orthorhombic La1 N1 O2 Ti1 [I2_12_12_1]; PBEsol; formation energy: -2.84 eV per atom
tetragonal Al1 Fe6 N2 P1 [I-42m]; PBE; formation energy: -0.27 eV per atom